First-principles data

Q: What does HSE06 give for an O(N) center (site 2 of 4) in Ga2Al5N7 [Imm2] (7.14% O-doped) (remark: doubtful: a hybrid seldom loses a moment, so this one has probably kept a false state from its start)?
A: The calculated maximum gap around the Fermi energy is 3.230 eV, the calculated gap between the highest occupied and lowest unoccupied levels is 0.000 eV, the total spin moment per cell is 0.111 μ_B and the maximum spin magnetic moment on a single atom is 0.004 μ_B.